crystal, symmetry, system, method, remark, result
4H-SiC, P63mc, "B on C's site next to Be on Si's site, 4H polytype, charge 0, spin 1/2, on the hexagonal site of Si and the quasi-cubic site of C, about Cs symmetry, nucleus: Be with 3 C at 1.77 to 1.82 Å, part of the defect, 2.44 Å from the atom with the most spin", r²SCAN on HSE06 geometries, this charge is never the stable one; probably depends on the cell's size, isotropic ⁹Be HFCC a_iso 1.68 MHz; axial component b of the beryllium-9 hyperfine tensor (A∥ = A_iso + 2b) -0.53 MHz; ⁹Be nuclear quadrupolar coupling constant C_Q 1.99 MHz; integrated spin magnetization in the atom's Voronoi volume 0.013 electrons
monoclinic gallium oxide, -, "Be-Al pair (Be_Ga–Al_Ga), charge +1, spin 1, on the Ga site with 4 O at a mean 1.84 Å and the Ga site with 6 O at a mean 2.00 Å, about C1 symmetry, nucleus: Be with 4 O at 1.59 to 1.80 Å, part of the defect, 1.8 Å from the atom with the most spin", hybrid DFT (HSE06), -, isotropic ⁹Be HFCC a_iso 3.06 MHz; axial component b of the beryllium-9 hyperfine tensor (A∥ = A_iso + 2b) 0.62 MHz; ⁹Be nuclear quadrupolar coupling constant C_Q -0.97 MHz; quadrupole asymmetry parameter 0.84; integrated spin magnetization in the atom's Voronoi volume -0.014 electrons; s contribution to the site's PAW-sphere spin magnetisation -0.005 electrons
aluminum nitride (AlN), -, "Be on the Al site, charge 0, spin 1/2, about C3v symmetry, nucleus: Be with 3 N at 1.72 Å, part of the defect, 2.57 Å from the atom with the most spin", DD-PBE0 on HSE06 geometries, -, isotropic ⁹Be HFCC a_iso 1.26 MHz; axial component b of the beryllium-9 hyperfine tensor (A∥ = A_iso + 2b) -0.58 MHz; ⁹Be nuclear quadrupolar coupling constant C_Q 2.00 MHz; integrated spin magnetization in the atom's Voronoi volume 0.007 electrons
cubic diamond (carbon), -, "Ge-Be pair (Ge_C–Be_C), charge -1, spin 1/2, about C3v symmetry, nucleus: Be with 3 C at 1.61 Å and 1 Ge at 1.88 Å, part of the defect, 1.88 Å from the atom with the most spin", DD-PBE0 on HSE06 geometries, -, isotropic ⁹Be HFCC a_iso -23.2 MHz; axial component b of the beryllium-9 hyperfine tensor (A∥ = A_iso + 2b) -4.46 MHz; ⁹Be nuclear quadrupolar coupling constant C_Q 1.89 MHz; integrated spin magnetization in the atom's Voronoi volume 0.206 electrons